Simulation summary

Calculations on K3LiHf2S6 (space group C2/m) with r2SCAN yield a r2SCAN gap without SOC of 2.46 eV.
Calculations on F6 H2 Mn1 (space group C2/c) with r²SCAN+U+rVV10 yield a site-projected magnetic moment of Mn of 2.35 μ_B.
With HSE06, we obtain for Cr3 Na3 O8 V1 (space group C2) a computed E<sub>g</sub> (direct) of 3.03 eV.
Calculations on Co1 La6 Ru1 (space group R-3) with r2SCAN yield a real part of the relative permittivity at 633 nm of -3.6 and an ε<sub>2</sub> at 633 nm of 20.
With r2SCAN, we obtain for Na2 O8 P2 Sn1 (space group P-3) an O 2p electron count per atom (filled states) of 5.1 and a band center ε_2p − E<sub>VBM</sub> of occupied O states of -2.51 eV.
With r2SCAN, we obtain for Ga2 La1 Sr1 (space group P2<sub>1</sub>/m) a second-order elastic constant C<sub>46</sub> of -2.7 GPa.
Calculations on iridium-193 Mössbauer spectra of Ga3 Ir1 Zr3 (space group Cmcm) with r2SCAN yield an Ir IS vs. Ir metal of 0.45 mm/s.
Calculations on C14H11LiO4 (space group P-1) with r²SCAN+rVV10 yield a bulk modulus divided by modulus of rigidity of 2.83, a longitudinal speed of sound of 3.59 km s⁻¹, a sound velocity v<sub>T</sub> (shear mode) of 1.76 km s⁻¹, a Debye sound velocity v<sub>D</sub> of 1.98 km s⁻¹, a Debye temperature T<sub>D</sub> of 277 K and a minimum lattice contribution to the thermal conductivity of 0.88 W/m·K.
Calculations on YZrAl2 (space group Pmmm) with r2SCAN yield an ε<sub>2</sub>^inter(3 eV) of 15 and an ε<sub>2</sub>^inter(5 eV) of 7.9.
With r2SCAN, we obtain for Na4 O9 Si3 Sr1 (space group R32) an electric field gradient V<sub>zz</sub> at Sr of -3.36 ×10²¹ V/m², a η<sub>Q</sub>(Sr) of 0.00, a size of the Sr NMR quadrupolar coupling C<sub>Q</sub> of 24.8 MHz, a highest Sr NQR frequency of 4.13 MHz, an electric field gradient V<sub>zz</sub> at Si of -5.57 ×10²¹ V/m² and a η<sub>Q</sub>(Si) of 0.55.
With r²SCAN+rVV10, we obtain for Br4 Cl3 Fr8 (space group C2/m) a minimum Fr–Cl interatomic distance of 3.56 Å and a minimum Fr–Br interatomic distance of 3.62 Å.
Calculations on Ba1 Ga6 Pt4 (space group P-6m2) with r2SCAN yield an absorption cross section per unit volume of a small sphere in water from 400 to 700 nm of 22 μm²/μm³ and an absorption cross section per unit volume of a small sphere in water from 700 to 1350 nm of 3.7 μm²/μm³.
With r2SCAN, we obtain for Co2Cu (space group P-3m1) an ε<sub>2</sub>^inter(3 eV) of 14 and an ε<sub>2</sub>^inter(5 eV) of 4.8.
Calculations on Co2 Cu1 Fe1 N1 (space group P4/mmm) with r2SCAN yield a lightness (L*) of 75, an a* (CIELAB colour) of -5, a b* (CIELAB color) of 1 and a C*<sub>ab</sub> of 5.
Calculations on Fe3 Ta1 Ti2 (space group P4/mmm) with r2SCAN yield a V/N of 13.5 Å³ per atom.
Calculations on La2CoPtGe4 (space group Amm2) with r2SCAN yield a bulk modulus B of 96 GPa.
With HSE06, we obtain for Mg1 Sb3 Zn3 (space group R-3) a computed electronic band gap of 0.00 eV.
With r2SCAN, we obtain for Al3 Cu4 Mg1 (space group P4/mmm) a PDOS(E<sub>F</sub>) of copper 3d orbitals per eV per atom of Cu of 0.055 and a PDOS(E<sub>F</sub>) of aluminum 3p orbitals per eV per atom of Al of 0.21.
Calculations on Hf5ZrN4 (space group C2/m) with r2SCAN yield a second-order elastic constant C<sub>11</sub> of 361 GPa, a second-order elastic constant C<sub>12</sub> of 131 GPa, a second-order elastic constant C<sub>13</sub> of 166 GPa, a second-order elastic constant C<sub>22</sub> of 397 GPa, a second-order elastic constant C<sub>23</sub> of 105 GPa and a second-order elastic constant C<sub>33</sub> of 347 GPa.
Calculations on NaTl-type LiCd with r2SCAN yield a ħω_p (intraband, unscreened) of 7.46 eV, an energy of the lowest-lying plasmon of 2.68 eV, an above-plasmon transparency window width of 0.00 eV, a −Re(ε)/Im(ε) at a wavelength of 633 nm of 5.1, an opaque-surface solar absorptance α<sub>sol</sub> of 19 % and a T<sub>vis</sub> of a 10 nm film of 69 %.
With r²SCAN+rVV10, we obtain for H1 K1 Se3 (space group P-1) a minimum H–Se interatomic distance of 1.48 Å, a smallest selenium–selenium separation d<sub>min</sub> of 2.40 Å and a minimum K–Se interatomic distance of 3.25 Å.
With HSE06, we obtain for C<sub>4</sub>H<sub>9</sub>NO (space group P2<sub>1</sub>/c) a computed E<sub>g</sub> (direct) of 6.70 eV and a computed band-gap energy (incl. SOC) of 6.62 eV.
With r²SCAN+U, we obtain for Ba2 Fe1 In1 O5 (space group Cmc2<sub>1</sub>) an electric field gradient V<sub>zz</sub> at Fe of 6.80 ×10²¹ V/m², a η<sub>Q</sub>(Fe) of 0.24, an electric field gradient V<sub>zz</sub> at In of 7.81 ×10²¹ V/m², a η<sub>Q</sub>(In) of 0.01, a size of the In NMR quadrupolar coupling C<sub>Q</sub> of 146 MHz and a highest In NQR frequency of 24.3 MHz.
Calculations on Ge4 V3 Y2 (space group P2<sub>1</sub>/c) with r2SCAN yield an Y 4d electron count per atom (filled states) of 2.3, a normalized first moment of the occupied Y 4d projected density of states about E<sub>F</sub> of -2.70 eV, a V 3d electron count per atom (filled states) of 3.9, a normalized first moment of the occupied V 3d projected density of states about E<sub>F</sub> of -1.59 eV, a Ge 4s electron count per atom (filled states) of 1.3 and a normalized first moment of the occupied Ge 4s projected density of states about E<sub>F</sub> of -9.02 eV.
Calculations on Ga2 Ge1 Li2 S6 (space group Fdd2) with r2SCAN yield a bulk modulus B of 34 GPa.
With r²SCAN+U, we obtain for In1 Mo1 O4 Zn1 (space group Imma) an average Bader volume of Zn of 11.5 Å³, an average Bader volume of In of 11.2 Å³, an average Bader volume of Mo of 12.1 Å³ and an average Bader volume of O of 12.9 Å³.
With r²SCAN+rVV10, we obtain for Ce2 Cs1 Cu1 S3 Se1 (space group Cmcm) an electric field gradient V<sub>zz</sub> at Cs of 4.81 ×10²¹ V/m², a η<sub>Q</sub>(Cs) of 0.77, a size of the Cs NMR quadrupolar coupling C<sub>Q</sub> of 0.399 MHz, a highest Cs NQR frequency of 0.080 MHz, an electric field gradient V<sub>zz</sub> at Cu of -1.95 ×10²¹ V/m² and a η<sub>Q</sub>(Cu) of 0.03.
Calculations on Hg1 Pt4 Yb1 (space group F-43m) with r2SCAN yield an Yb 5d electron count per atom (filled states) of 2.3, a normalized first moment of the occupied Yb 5d projected density of states about E<sub>F</sub> of -3.53 eV, an Yb 4f electron count per atom (filled states) of 13.4, a normalized first moment of the occupied Yb 4f projected density of states about E<sub>F</sub> of -0.80 eV, a Pt 5d electron count per atom (filled states) of 9.0 and a normalized first moment of the occupied Pt 5d projected density of states about E<sub>F</sub> of -3.14 eV.
With r2SCAN, we obtain for Al1 Cr1 Ta1 (space group Imma) a formation energy per atom of -0.18 eV/atom.
With r²SCAN+rVV10, we obtain for Br1 Cl1 Ir2 Te2 (space group Pmm2) an Ir 5d electron count per atom (filled states) of 7.9, a normalized first moment of the occupied Ir 5d projected density of states about E<sub>F</sub> of -2.73 eV, a Te 5s electron count per atom (filled states) of 1.8, a normalized first moment of the occupied Te 5s projected density of states about E<sub>F</sub> of -12.25 eV, a Te 5p electron count per atom (filled states) of 3.9 and a normalized first moment of the occupied Te 5p projected density of states about E<sub>F</sub> of -4.24 eV.
With r²SCAN + spin-orbit coupling, we obtain for C<sub>14</sub>H<sub>18</sub>Ag<sub>2</sub>Br<sub>4</sub>N<sub>2</sub> (space group P2<sub>1</sub>/c) a valence-band spin splitting of 0.00 meV, a valence-band spin-splitting coefficient α of 0.00 eV Å, a magnitude of the conduction-band spin splitting of 0.00 meV and a spin-splitting parameter α of the conduction band of 0.00 eV Å.
Calculations on O1 Ti3 (space group P312) with r2SCAN yield a Drude plasma frequency of 1.50 eV, a root mean square (RMS) electron velocity on the Fermi surface of 1.44 ×10⁵ m/s, a ρλ of 36.3 ×10⁻¹⁶ Ω m², an ω<sub>p</sub>,min of 1.23 eV, a largest principal plasma frequency of 1.94 eV and a resistivity × MFP along the best axis of 26.2 ×10⁻¹⁶ Ω m².